Calculated properties

r2SCAN+rVV10//rev-vdW-DF2 gives N2 adsorbed on the Ir(111) surface precovered with 9.7 × 10^14 O atoms/cm² (lateral cell area: 1.03 nm²) (remark: the same calculation in rev-vdW-DF2 missed its lab check on clean surfaces; the search may have missed a lower arrangement of the layer; it binds differently on the clean surface) a weakening of adsorption relative to the clean surface (positive if weaker) of 0.60 eV.
r2SCAN-D4//ωB97X-D3(BJ) gives the gas-phase ligand-exchange reaction RuH2F3 + SiH4 → RuH3F2 + SiH3F (remark: not checked against measurements; a species has a lower, rearranged form; a species is a high-lying doublet, not what would really form) a ΔH of reaction at 298 K of -221.8 kJ mol⁻¹.
DFT-r2SCAN gives an O atom (bonded to 5 Zn; to 4 Zn without the defect; 2.65 Å from the defect) at interstitial H (charge -1; as H on metal; nearest metals Zn at 1.7 Å, Zn at 1.8 Å, Zn at 2.4 Å, Zn at 3.0 Å and Zn at 3.3 Å) in amorphous indium zinc oxide with an atomic In:Zn ratio of 1:3 (remark: not checked against measurements; a learned potential made the glass; it may ionize in a larger cell; usually not the lowest form at this charge; without the cell's charged background, about 0.2 eV higher per unit of positive charge; with the core hole its sign may differ) a ΔE_B(O 1s, initial state) with respect to the pristine-film O average of -0.32 eV and an O 1s binding energy shift without final-state effects, relative to the same atom in the absence of the defect of -0.14 eV.
DFT-r2SCAN gives a Zn atom (bonded to 4 O and 1 H; to 4 O without the defect; 1.94 Å from the defect) at an O vacancy with one H 3.1 Å away (charge -1; as H on metal; the missing O was bonded to 1 In, 2 Ga and 1 Zn; the metals nearest to the vacant site are Zn at 1.6 Å, In at 2.0 Å, Ga at 2.3 Å, In at 3.2 Å and Ga at 3.4 Å) in low-density amorphous InGaZnO4 (5.24 g/cm³) (remark: not checked against measurements; a learned potential made the glass; it may ionize in a larger cell; metals trap two of the electrons, and in HSE06 such forms are almost never as stable as charge +1; without the cell's charged background, about 0.2 eV higher per unit of positive charge; with the core hole its sign may differ) a ΔE_B(Zn 1s, initial state) with respect to the pristine-film Zn average of -0.10 eV and a Zn 1s binding energy shift without final-state effects, relative to the same atom in the absence of the defect of -0.37 eV.
DFT-r2SCAN predicts that fluorine trapped by the iridium vacancy in iridium monosilicide (space group Pnma, No. 62) (1 Si and 1 Ir around the fluorine atom) (remark: not checked against measurements) has a binding energy of interstitial fluorine to the vacancy excluding ZPE (positive for attraction) of 2.39 eV and a binding energy E_b between the vacancy and the F interstitial (zero-point vibrations included, positive if binding is favourable) of 2.39 eV.
r2SCAN+rVV10 predicts that a slab of hexagonal wurtzite ZnO(0001) in contact on both sides with the (0001) surface of short-circuited cobalt electrodes (8 cation planes thick, hcp Co strained to fit the film, abrupt single-domain model, planes counted from the interface that the polarization points away from) (remark: not checked against measurements; an electrode reconstructed) has a local density of states at the Fermi energy in cation plane 1 of 0.029 per eV per cation, a local density of states at the Fermi energy in cation plane 2 of 0.013 per eV per cation, a local density of states at the Fermi energy in cation plane 3 of 0.0079 per eV per cation, a local density of states at the Fermi energy in cation plane 4 of 0.0041 per eV per cation, a local density of states at the Fermi energy in cation plane 5 of 0.0019 per eV per cation and a local density of states at the Fermi energy in cation plane 6 of 0.0012 per eV per cation.
DFT-r2SCAN gives an ordered alloy with B on 1 of 8 Ga sites in GaAs (space group F-43m) (neutral Ga7BAs8 cell of symmetry F-43m, in tension along [111], other stresses relaxed) (remark: the structure may change to another form before the highest stress; on a coarse k-mesh that may miss the band edges) a bandgap between the highest occupied and lowest unoccupied states at the maximum of the r2SCAN stress–strain curve (zero if the guest species contributes free carriers) of 0.00 eV.
harmonic transition-state theory on r2SCAN+rVV10//rev-vdW-DF2 predicts that the reaction Ru(C6H6)(chd)* + O* → Ru(cyclo[CH2CHCHCHCHCH])(C6H6)* + OH* on Ru(0001) (chd: 1,3-cyclohexadiene) (remark: the same calculation in rev-vdW-DF2 missed its lab check on barriers; an adsorbate's ring lies on the surface, and has nearly left its metal) has a log10 k_b (s⁻¹ per site, unit coverages) at 300 °C of -24.1.
DFT-r2SCAN gives a knocked-on gallium atom in ordered In0.5Ga0.5As (CuAu-type ordered zincblende, As_4 first-neighbour shell, 144 atoms, T = 0 K, direction about 3° from [100] and 51° to the closest bond, passing 1.9 Å from the As atom 4.5 Å ahead, one MD run with a 17.2 eV recoil) (remark: not checked against measurements) a stored energy E_stored of the displacement damage after structural relaxation of 4.74 eV.
HSE06 on r2SCAN geometries gives BAs (F-43m) with S on 1.56% of the As sites (5.7×10²⁰ cm⁻³) (periodic array of neutral dopants, at the undoped r2SCAN lattice, no spin-orbit coupling) (remark: not checked against measurements) a cell volume times rms matrix element of the dopant potential between conduction states separated by 0.66 Å⁻¹ and lying 0.01 eV from the band edge of 11 eV Å³.
DFT-HSE06 gives an O vacancy in amorphous In2O3 (in cells of 150 atoms) (mean over sites) (remark: a learned potential made the glass; not checked against measurements; the RPA puts such levels lower in energy; only 11 of 24 sites gave a value; leaves out sites that trap nothing, so probably too deep for the whole film; some of its traps are shallow in r2SCAN, and may ionise in a larger cell) an E_c − E_t(+2/0), both charges kept at one site of -0.76 eV.
LAK on r2SCAN geometries gives an In atom (bonded to 6 O; 3.93 Å from the defect) (the lower in coupling of 2 such) at an O vacancy with one H 2.8 Å away (charge -1; as H on metal; the missing O was bonded to 2 In, 1 Ga and 1 Zn; the metals nearest to the vacant site are In at 1.5 Å, In at 2.1 Å, Zn at 2.2 Å, Ga at 2.2 Å and Ga at 3.4 Å) in amorphous In-Ga-Zn oxide (In:Ga:Zn = 3:1:2) (remark: such values missed their lab check, which had only other elements; a learned potential made the glass; metals trap two of the electrons, and in HSE06 such forms are almost never as stable as charge +1) a ¹¹⁵In nuclear quadrupole coupling constant (C_Q) of 235 MHz.